Calculations on a bilayer of SnSSe (S-Sn-Se from the bottom) on SnSSe (Se-Sn-S from the bottom) in AcB CaB stacking (sites lettered from the bottom, anions in capitals) with HSE06 on r2SCAN+rVV10 geometries (remark: not checked against measurements) yield a site-averaged interlayer electrostatic potential difference φ_upper − φ_lower of -14.2 mV. Calculations on a 3R-like MoGe2N4 homobilayer with the stacking sequence AbBcBbA BcCaCcB (sites lettered from the bottom, anions in capitals) with rev-vdW-DF2 with spin-orbit coupling (remark: not checked against measurements) yield a site-averaged interlayer electrostatic potential difference φ_upper − φ_lower of 105.7 mV.